{"compound": "MnCo4Pb6", "space_group": "Cm, monoclinic", "method": "r2SCAN meta-GGA", "net moment [μB/atom]": 0.9}
{"compound": "Cr3Ir7", "space_group": "Amm2, orthorhombic", "method": "r2SCAN meta-GGA", "shear modulus [GPa]": 176, "Young's modulus [GPa]": 437}
{"compound": "CsLuCdTe3", "space_group": "Cmcm, orthorhombic", "method": "an optimally tuned hybrid with spin-orbit coupling", "calculated band gap [eV]": 2.6}
{"compound": "FeAsO3", "space_group": "Pnma, orthorhombic", "method": "r2SCAN+U", "weak magnetisation μ0M [mT]": 9.3}